Calculated properties

Within harmonic transition-state theory on RPBE//rev-vdW-DF2, Hacac(ads) → acac(ads) + H(ads) on CoSi2(110) with mixed Co/Si termination (Hacac: acetylacetone (enol), acac: acetylacetonate) is found to have a lg(k_rev/s⁻¹) at 300 °C, site-normalised, unit coverages of 4.1 and a log10 of the reactive sticking coefficient at 300 °C of -11.9.
decomposition of adsorbed Mo(PF3)6 to adsorbed Mo(PF3)5 and adsorbed PF3 on Mo(110) with 4.6 preadsorbed H atoms per nm² (periodic surface cell of 1.75 square nanometres) was studied in r2SCAN+rVV10//rev-vdW-DF2 (remark: the same calculation in rev-vdW-DF2 missed its lab check on clean surfaces' barriers; any barrier to entering the layer is left out; only an estimate, as no saddle converged), where its Ea,app (from the gas-phase reactant) equals -0.81 eV.
Within HSE06+D3(BJ), interstitial H near the interface of amorphous Al2O3 on SnO(001) (0.2 Å into the SnO from interface 1, bonded to 1 O at charge +1, bonded to 1 Sn at charge -1) (remark: one site in one model; one charge is only metastable; this method missed its lab check; includes rebonding) is found to have a configuration-coordinate difference ΔQ between the +1 and -1 charge states of 13.4 amu^½ Å.
Ba(In) in c-In2O3 (Wyckoff 8a site, 6-fold coordinated by O, mean neighbour distance 2.18 Å) was studied in DD-RSH-CAM (remark: this charge state isn't settled), where its d_min(Ba–O), q = +3 equals 2.41 Å and its off-center displacement of Ba (charge state +3) equals 1.00 Å.
Within r2SCAN ΔSCF, Ti on In's site in zinc-blende InP [F-43m] (charge +1, atom: In with 4 P at 2.55 to 2.61 Å, 4.2 Å from the defect) (remark: such values missed their lab check, which had only other elements; one k-point can split like atoms by about 0.3 eV) is found to have a ΔBE(In 3d) vs. defect-free bulk of 0.27 eV, an In 3d initial-state CLS vs. defect-free bulk of 0.29 eV and a final-state contribution to the In 3d core-level shift relative to the perfect crystal of -0.02 eV.
Within DFT (r2SCAN), Na diffusing interstitially in hexagonal VN [P-6m2] (remark: a structure wasn't relaxed in its final electronic state) is found to have a Bader charge of Na in the lowest-energy configuration of 0.77 e, a local magnetic moment on Na in the most stable configuration of 0.04 Bohr magnetons, a relaxation volume Ω_rel of the lowest-energy state of 14.5 Å³, a shortest Na–V interatomic distance in the most stable configuration of 1.95 Å and a shortest Na–N interatomic distance in the most stable configuration of 2.11 Å.
Within r2SCAN+rVV10 + transition-state theory with a kT/h prefactor, an ordinary Al–O bond near the interface between the Al2O3 film and the As-terminated In0.5Ga0.5As(001) surface (1.0 Å into the amorphous Al2O3 from interface 1, the upper As-terminated (001) face of In0.5Ga0.5As against Al2O3, total charge 0, reaction: Al-O + NH3 → Al-NH2 + H-O) (remark: one path at one site in one model; the bonds that change differ from those named; an end point may not be fully relaxed; not checked against measurements) is found to have a log10 of the ZPE-corrected forward rate constant in s⁻¹ at 125 °C of -20.9 and a log10 of the ZPE-corrected forward rate constant in s⁻¹ at 400 °C of -6.9.
Within hybrid DFT (HSE06), V_O + 2 H near the a-SiO2/a-InGaZnO4 interface (5.6 angstroms inside the SiO2 (amorphous) from interface 2) (remark: one site in one model; shallow levels aren't counted; the passivant doesn't stay bonded at the defect; includes a wider rearrangement of the stack; its depth differs with its charge) is found to have a thermodynamically stable charge state for all Fermi levels in the gap of amorphous InGaZnO4 of 4 e.